First-principles data

At the r2SCAN+rVV10 with HSE06 band edges level, Mg vacancy in MgHg3Te4 (space group P-43m) (in the growth that favours it most) (remark: further charges may be stable) shows a midgap formation energy of 1.09 eV.
At the r2SCAN with HSE06 band edges level, O vacancy in SrSeO4 (space group P21/c) (site 4e at 0.41 0.22 0.12, in equilibrium with the phases into which the crystal would decompose) (remark: further charges may be stable) shows a midgap formation energy of 0.21 eV.
According to r2SCAN with HSE06 band edges, Zr on Y's site in Y2SiO5 (space group P21/c) (site 4e at 0.03 0.13 0.23, in the growth that favours it most) has a midgap formation energy of -0.30 eV.
According to r2SCAN with HSE06 band edges, Mg_Zn in Zn2MgO3 (space group Imm2, #44) (in the growth that favours it most) has a midgap formation energy of 0.17 eV.
According to r2SCAN with HSE06 band edges, Be_Si in BeAg2SiSe4 (space group I-4, #82) (in the growth that favours it most) (remark: further charges may be stable) has a midgap formation energy of 0.52 eV.
At the r2SCAN+rVV10 with HSE06 band edges level, Se_Bi in guanajuatite (bismuth selenide) (site 4c at 0.01 0.25 0.17, in the growth that favours it most) shows a midgap formation energy of 0.65 eV.
At the r2SCAN+rVV10 with HSE06 band edges level, K_Ba in barium hydroxide iodide (space group Pnma, #62) (in the growth that favours it most) (remark: further charges may be stable) shows a midgap formation energy of 0.28 eV.
At the r2SCAN with HSE06 band edges level, O_P in chalcopyrite cadmium germanium phosphide (in the growth that favours it most) shows a midgap formation energy of 2.01 eV.
At the r2SCAN+rVV10 with HSE06 band edges level, Sb on Te's site in InTe (space group R3m) (site 3a at 0 0 0.49, in the growth that favours it most) shows a midgap formation energy of 0.29 eV.
At the r2SCAN with HSE06 band edges level, S_i in B3 magnesium sulfide (in the growth that favours it most) shows a midgap formation energy of 1.56 eV.
At the r2SCAN with HSE06 band edges level, Si_Al in ordered Ga0.5Al0.5P (space group P-4m2, #115) (in the growth that favours it most) shows a midgap formation energy of 0.01 eV.
According to r2SCAN with HSE06 band edges, Al on C's site in Si2(CN2)N2 (space group Aea2) (in equilibrium with the phases into which the crystal would decompose) has a midgap formation energy of 5.01 eV.
At the r2SCAN with HSE06 band edges level, O_i in spinel magnesium orthosilicate (in the growth that favours it most) (remark: further charges may be stable) shows a midgap formation energy of 4.24 eV.
According to r2SCAN with HSE06 band edges, Si_Be in ZnBeSi2P4 (space group I-4, #82) (in the growth that favours it most) (remark: further charges may be stable) has a midgap formation energy of 0.56 eV.
At the r2SCAN+rVV10 with HSE06 band edges level, Tb on Bi's site in BiSb3Te6 (space group R-3m) (in the growth that favours it most) shows a midgap formation energy of 0.43 eV.
At the r2SCAN with HSE06 band edges level, vanadium on the Cu site in sulvanite VCu3S4 (in the growth that favours it most) shows a midgap formation energy of 1.45 eV.